Calculated properties

LiCo$_2$O$_4$H (space group P$\bar{3}$m1, no. 164) | r²SCAN | net spin moment: 0.0 μB per atom
Zn3Te2I2 (space group Pmc21) | r²SCAN+D4 | net spin moment: 0.0 μB per atom
TlBiS2 (space group P63/mmc) | r²SCAN+rVV10 | net spin moment: 0.0 μB per atom
PdAsS (space group Pca2$_1$, no. 29) | r²SCAN | net spin moment: 0.0 μB per atom
Bi2O3 (space group P-3m1) | r²SCAN | net spin moment: 0.0 μB per atom
KAgCl$_2$ (space group Pmn2$_1$, no. 31) | r²SCAN+rVV10 | net spin moment: 0.0 μB per atom
ordered Sr$_{0.5}$Ca$_{0.5}$PbTe$_2$ (space group P4/mmm, no. 123) | r²SCAN | net spin moment: 0.0 μB per atom
GaTeCl (space group Pnma, no. 62) | r²SCAN+rVV10 | net spin moment: 0.0 μB per atom
DyMgPb (space group I4/mmm) | r²SCAN (remark: 4f moments left out) | net spin moment: 0.0 μB per atom
AcSeI (space group P4/nmm, no. 129) | vdW-DF-cx | net spin moment: 0.0 μB per atom
B2 CaTl | r²SCAN | net spin moment: 0.0 μB per atom
ThPdAl (space group P$\bar{6}$2m, no. 189) | r²SCAN | net spin moment: 0.0 μB per atom
HgBr (space group R$\bar{3}$m, no. 166) | optB86b-vdW | net spin moment: 0.0 μB per atom
La$_2$CoFeO$_6$ (space group C2/m, no. 12) | r²SCAN+U | net spin moment: 0.5 μB per atom
SbAsTe$_3$ (space group P$\bar{3}$m1, no. 164) | optB86b-vdW | net spin moment: 0.0 μB per atom
PaPtP (space group P6$_3$/mmc, no. 194) | GGA-PBE | net spin moment: 0.0 μB per atom